We ran DFT-r2SCAN on AlNi [Pm-3m] (strained along the (111) plane normal, no lateral cell relaxation) (remark: not checked against measurements; approximate; only a few wavevectors were tested) and found that its ideal strength (true stress, limited by phonon instability) is 25.1 GPa and its nominal tensile strain at the onset of instability is 12.1 %.
When Al [Fm-3m] (in tension along [211], other stresses relaxed) is calculated with DFT-r2SCAN (remark: not checked against measurements; approximate; only a few wavevectors were tested), the ideal strength (true stress, limited by phonon instability) is 9.16 GPa and the nominal tensile strain at the onset of instability is 14.4 %.
We ran DFT-r2SCAN on Ir [Fm-3m] ((100) equi-biaxial tensile straining with free Poisson relaxation perpendicular to the plane) (remark: not checked against measurements; approximate; only a few wavevectors were tested) and found that its ideal strength (true stress, limited by phonon instability) is 30.1 GPa and its biaxial ε_eng at instability onset is 6.0 %.